DFT results

amorphous-phase InGaZnO$_4$, O atom (bonded to 1 In and 2 Ga; 3.77 Å from the defect) at an O vacancy (charge +2; the missing O was bonded to 3 In and 1 Ga; nearest metals In at 2.1 Å, Ga at 2.3 Å, In at 2.5 Å, In at 3.0 Å and Ga at 3.3 Å) by r²SCAN (remark: such values missed their lab check; a learned potential made the glass; includes a lasting rearrangement of the glass) → NQCC C_Q for ¹⁷O 5.27 MHz, η$_Q$ 0.10